{"formula": "β-Ga2O3", "sg": "C2/m", "case": "As on Ga's site, on the Ga site with 6 O neighbours at a mean 2.00 Å, net spin 1 μB at charge +1 and 0 μB at charge 0, in a metastable form at charge +1", "xc": "HSE06", "remark": "one charge is never the lowest (negative U)", "total mass-weighted distortion ΔQ (+1/0) [amu^½ Å]": 2.45, "maximum atomic displacement between charge states +1 and 0 [Å]": 0.20}
{"formula": "alpha-Al2O3", "sg": "R-3c", "case": "C on O's site, net spin 0 μB at charge +2 and 1 μB at charge +1", "xc": "DD-r2SCAN", "remark": "it has rearranged away from the named sites; one charge is never the lowest (negative U)", "total mass-weighted distortion ΔQ (+2/+1) [amu^½ Å]": 3.44, "maximum atomic displacement between charge states +2 and +1 [Å]": 0.55}
{"formula": "hafnium zirconium oxide HfZrO4", "sg": "No. 7", "case": "complex formed by magnesium substituting for hafnium and hydrogen in an interstitial position, total magnetization (μB): 0 for q = +1, 1 for q = 0", "xc": "r²SCAN", "remark": "one charge is never the lowest (negative U)", "total mass-weighted distortion ΔQ (+1/0) [amu^½ Å]": 5.44, "maximum atomic displacement between charge states +1 and 0 [Å]": 0.92}
{"formula": "magnesium oxide MgO", "case": "vacant magnesium site, total magnetization (μB): 2 for q = 0, 1 for q = -1", "xc": "HISS", "total mass-weighted distortion ΔQ (0/-1) [amu^½ Å]": 1.70, "maximum atomic displacement between charge states 0 and -1 [Å]": 0.16}